We ran r²SCAN on HSE06 geometries on a Fe substitutional in diamond cubic silicon (charge 0, spin 2, about Cs symmetry, nucleus: Si with 4 Si at 2.35 to 2.36 Å, 5.94 Å from the atom with the most spin, mean of 2 alike) (remark: the isotropic part lacks core polarization) and found that its isotropic hyperfine interaction with the ²⁹Si nucleus is -4.38 MHz and its ²⁹Si anisotropic hyperfine parameter b (with A∥ = a + 2b) is -0.74 MHz. When Cl on C's site next to interstitial H in 4H-SiC (P63mc) (4H polytype, charge -1, spin 1/2, on the hexagonal site of C, about C1 symmetry, nucleus: Si with 4 C at 1.89 to 1.91 Å and 1 Si at 2.64 Å, 2.64 Å from the atom with the most spin) is calculated with PBEsol on HSE06 geometries (remark: rough, as it's sensitive to the k-mesh; the isotropic part lacks core polarization), the isotropic hyperfine interaction with the ²⁹Si nucleus is -3.04 MHz and the ²⁹Si anisotropic hyperfine parameter b (with A∥ = a + 2b) is -1.68 MHz. When a Si-on-N antisite adjacent to an O interstitial defect in β-silicon nitride (charge 0, spin 1/2, on the N site with 3 Si at a mean 1.74 Å, about C1 symmetry, nucleus: Si with 1 O at 1.65 Å and 3 N at 1.70 to 1.81 Å, 2.64 Å from the atom with the most spin) is calculated with hybrid DFT (HSE06) (remark: this charge is never the stable one; the isotropic part lacks core polarization), the isotropic hyperfine interaction with the ²⁹Si nucleus is 5.57 MHz and the ²⁹Si anisotropic hyperfine parameter b (with A∥ = a + 2b) is -2.61 MHz.